Hf$_{2}$TiMnAl$_{3}$ (space group P6mm) was studied in SCAN (remark: doubtful), where its electronic density of states near the Fermi level (within about 0.4 eV) equals 0.560 states/eV per atom, its spin polarization around the Fermi energy equals 31.00 % and its maximum local spin moment equals 3.300 μB.
YZr$_{2}$Rh$_{3}$ (space group P4/mmm) was studied in vdW-DF2, where its electronic density of states near the Fermi level (within about 0.4 eV) equals 0.902 states/eV per atom.
zirconium disilicide (space group P2$_{1}$/m) was studied in vdW-DF-cx, where its electronic density of states near the Fermi level (within about 0.4 eV) equals 0.291 states/eV per atom.
N$_{2}$Te$_{3}$O (space group Cc) was studied in rev-vdW-DF2, where its electronic density of states near the Fermi level (within about 0.4 eV) equals 0.236 states/eV per atom.
Within DFT (LDA), cubic perovskite BaNbO$_{3}$ is found to have an electronic density of states near the Fermi level (within about 0.4 eV) of 0.237 states/eV per atom.
Mn$_{3}$FeRu$_{2}$Ni$_{3}$Ga$_{3}$ (space group Imm2) was studied in DFT (r2SCAN), where its electronic density of states near the Fermi level (within about 0.4 eV) equals 0.526 states/eV per atom, its spin polarization around the Fermi energy equals 56.04 %, its highest Γ-point phonon frequency of the simulation cell equals 278.3 cm⁻¹, its maximum local spin moment equals 3.397 μB and its MnRuNiGa–MnFeNiGa mixing energy (F$\bar{4}$3m endmembers as reference) equals -4.044 meV atom⁻¹.
ZrNbN$_{2}$ (space group P$\bar{6}$) was studied in optB86b-vdW, where its electronic density of states near the Fermi level (within about 0.4 eV) equals 0.434 states/eV per atom.
Within DFT (r2SCAN), LaCo$_{2}$Ga$_{5}$ (space group Immm) is found to have an electronic density of states near the Fermi level (within about 0.4 eV) of 0.530 states/eV per atom.
Y$_{2}$PS (space group C2/m) was studied in optB88-vdW, where its electronic density of states near the Fermi level (within about 0.4 eV) equals 0.339 states/eV per atom.
Within hybrid DFT (HSE06), Y3C2 (space group C2/m) is found to have an electronic density of states near the Fermi level (within about 0.4 eV) of 0.248 states/eV per atom.
Within rev-vdW-DF2, Mo$_{2}$WRu$_{3}$Ni$_{6}$ (space group C2/m) (biaxial ε$_{∥}$ = -2.4%, (001) plane) is found to have an electronic density of states near the Fermi level (within about 0.4 eV) of 0.858 states/eV per atom.
Within PBEsol+SOC, NbW4TiC6 (space group P-6m2) is found to have an electronic density of states near the Fermi level (within about 0.4 eV) of 0.434 states/eV per atom, a maximum local spin moment of 0.348 μB and a largest orbital moment magnitude on any atom of 0.019 μB.
CoPt$_{2}$ (space group C2/m) was studied in HISS, where its electronic density of states near the Fermi level (within about 0.4 eV) equals 0.346 states/eV per atom, its spin polarization around the Fermi energy equals -22.10 % and its maximum local spin moment equals 2.519 μB.
Sn$_{3}$Hg$_{2}$PbS$_{6}$ (space group P$\bar{3}$1m) was studied in vdW-DF3-opt2, where its electronic density of states near the Fermi level (within about 0.4 eV) equals 0.272 states/eV per atom and its highest Γ-point phonon frequency of the simulation cell equals 277.6 cm⁻¹.
Within mBEEF, MoVC (space group I$\bar{4}$2d) is found to have an electronic density of states near the Fermi level (within about 0.4 eV) of 0.699 states/eV per atom.
Co2Pt8ZnCd (space group I4/mmm) (at 5 GPa) was studied in rev-vdW-DF2, where its electronic density of states near the Fermi level (within about 0.4 eV) equals 0.855 states/eV per atom, its spin polarization around the Fermi energy equals -25.91 % and its maximum local spin moment equals 1.925 μB.
Y$_{6}$C$_{2}$NO$_{3}$ (space group C2/m) (P = 4 GPa) was studied in r2SCAN-L, where its electronic density of states near the Fermi level (within about 0.4 eV) equals 0.136 states/eV per atom.
CaFeC (space group P4/nmm) was studied in WC, where its electronic density of states near the Fermi level (within about 0.4 eV) equals 0.696 states/eV per atom.
Ca2PtAuP2 (space group Amm2) was studied in r2SCAN-L, where its electronic density of states near the Fermi level (within about 0.4 eV) equals 0.311 states/eV per atom.
La$_{6}$As$_{2}$SbBi$_{3}$ (space group C2/m) (P = 3 GPa) was studied in DFT (LDA), where its electronic density of states near the Fermi level (within about 0.4 eV) equals 0.235 states/eV per atom.
Ti4In (space group Immm) was studied in optB88-vdW, where its electronic density of states near the Fermi level (within about 0.4 eV) equals 1.366 states/eV per atom.
Within rVV10, V$_{4}$ZrS$_{5}$Se$_{5}$ (space group P3m1) is found to have an electronic density of states near the Fermi level (within about 0.4 eV) of 0.680 states/eV per atom, a spin polarization around the Fermi energy of 57.55 % and a maximum local spin moment of 1.119 μB.
Y$_{3}$Ag$_{2}$In (space group P4/mmm) was studied in hybrid DFT (HSE06), where its electronic density of states near the Fermi level (within about 0.4 eV) equals 0.556 states/eV per atom.
Within MS1, V$_{2}$CrS$_{6}$ (space group P$\bar{3}$1m) is found to have an electronic density of states near the Fermi level (within about 0.4 eV) of 0.433 states/eV per atom, a spin polarization around the Fermi energy of 83.70 % and a maximum local spin moment of 2.679 μB.
ordered Ga$_{2.5}$Al$_{0.5}$P$_{2}$Bi (space group Pmm2) was studied in DFT (PBEsol), where its electronic density of states near the Fermi level (within about 0.4 eV) equals 0.070 states/eV per atom, its Hill shear modulus equals 36.22 GPa, its polycrystalline Young's modulus (Hill) equals 91.73 GPa, its ν$_{VRH}$ equals 0.266, its isotropic aggregate V$_{P}$ equals 4.586 km s⁻¹ and its polycrystalline transverse sound velocity equals 2.588 km s⁻¹.
Nb$_{5}$VAl$_{2}$ (space group I4/mmm) was studied in hybrid DFT (HSE06), where its electronic density of states near the Fermi level (within about 0.4 eV) equals 0.518 states/eV per atom, its Hill shear modulus equals 46.82 GPa, its polycrystalline Young's modulus (Hill) equals 128.4 GPa, its highest Γ-point phonon frequency of the simulation cell equals 322.5 cm⁻¹, its V$_{3}$Al–Nb$_{3}$Al mixing energy (P4/mmm endmembers as reference) equals 21.68 meV atom⁻¹ and its ν$_{VRH}$ equals 0.371.
Within hybrid DFT (HSE06), Sc$_{3}$CoRuNi (space group I4/mmm) (remark: doubtful: a missing or small moment may come from starting with too little spin, or none) is found to have an electronic density of states near the Fermi level (within about 0.4 eV) of 0.277 states/eV per atom and a highest Γ-point phonon frequency of the simulation cell of 324.6 cm⁻¹.
Within DFT (r2SCAN), Y$_{2}$CuAgC (space group P4/mmm) is found to have an electronic density of states near the Fermi level (within about 0.4 eV) of 0.634 states/eV per atom.
Within BEEF-vdW, AgInTeSe (space group P1) is found to have an electronic density of states near the Fermi level (within about 0.4 eV) of 0.397 states/eV per atom and an AgInSe$_{2}$–AgInTe$_{2}$ mixing energy (R$\bar{3}$m endmembers as reference) of 7.810 meV atom⁻¹.
ordered Zr$_{0.25}$Ti$_{0.75}$Te$_{2}$ (space group R$\bar{3}$m) (-0.5% axial strain in the [1$\bar{1}$00] direction) was studied in HSE06+D3(BJ) (remark: doubtful), where its electronic density of states near the Fermi level (within about 0.4 eV) equals 0.243 states/eV per atom.
Ir$_{2}$CrGaO$_{8}$ (space group Immm) was studied in DFT (LDA), where its electronic density of states near the Fermi level (within about 0.4 eV) equals 0.412 states/eV per atom, its spin polarization around the Fermi energy equals 10.43 % and its maximum local spin moment equals 1.840 μB.
ZnAu (space group R$\bar{3}$m) ((4,4) superlattice) was studied in DFT (r2SCAN), where its electronic density of states near the Fermi level (within about 0.4 eV) equals 0.278 states/eV per atom.